Cl₈InSn₂Tl in P1̄, #2 by r2SCAN+rVV10 -> energy above hull (E_hull) 36 meV per atom, E_coh 3.15 eV/atom, calculated density 4.29 g/cc, formation energy with SOC -1.256 eV/atom
CoKO₂ in P4/nmm, #129 by DFT (r2SCAN) -> mean Co spin magnetic moment including the spin polarization it induces 3.78 Bohr magnetons
Cl₆CoPuRb in P312, #149 by r2SCAN+U -> absolute local spin moment on Co including SOC 2.69 Bohr magnetons, absolute local spin moment on Pu including SOC 4.56 Bohr magnetons, net spin magnetic moment including spin–orbit interaction 1.86 μB per formula unit
FeNiPt₃ in C2/c, #15 by DFT (r2SCAN) -> minimum Fe–Pt interatomic distance 2.63 Å, minimum Ni–Pt interatomic distance 2.63 Å